Compound & Symmetry & Method & Remark & Energy of mixing from LiHClBr and LiHIBr in the Cm structure [meV/atom] \\
\hline
Li3H3I2ClBr3 & Cm & HSE06 hybrid DFT & doubtful: it includes the strain energy of another functional's geometry & 2.345 \\